Ba2Si [#62]
functional: r2SCAN with HSE06 band edges
p-type doping limit above the VBM: -0.13 eV
n-type doping limit (E_CBM − E_F): -0.81 eV

MgSn2O5 [#63]
functional: r2SCAN with HSE06 band edges
p-type doping limit above the VBM: 1.72 eV
n-type doping limit (E_CBM − E_F): -0.60 eV

Ti2Ni2AlBi [#122]
functional: r2SCAN with HSE06 band edges
p-type doping limit above the VBM: 0.50 eV
n-type doping limit (E_CBM − E_F): -0.38 eV

diamond-cubic Ge
functional: r2SCAN with HSE06 band edges
p-type doping limit above the VBM: -1.67 eV
n-type doping limit (E_CBM − E_F): -0.43 eV